LAK on r²SCAN geometries predicts that an O atom (bonded to 1 In, 1 Ga and 1 Zn; 2.90 Å from the defect) at an O vacancy holding one H (charge +1; as H on metal; the missing O was bonded to 2 In, 1 Ga and 1 Zn; nearest metals Ga at 1.7 Å, Zn at 2.0 Å, In at 2.6 Å, In at 2.9 Å and Ga at 3.2 Å) in low-density amorphous InGaZnO4 (5.53 g/cm³) (remark: such values missed their lab check; a learned potential made the glass) has a ¹⁷O NMR quadrupolar coupling parameter C_Q of 5.26 MHz.